ordered Rb0.5Li0.5Br [P4/nmm] by HSE06 -> computed energy band gap 4.98 eV